NaLi5O6 in Cm; PBEsol+D3; volume 9.2 Å³/atom